compound; theory; theoretical direct QP gap (G₀W₀+SOC) [eV]; theoretical energy difference between the lowest direct and fundamental quasiparticle gaps (G₀W₀ including spin–orbit coupling) [eV]
orthorhombic cesium tin bromide; G0W0 from r2SCAN (with r2SCAN's spin-orbit coupling added); 1.54; 0.00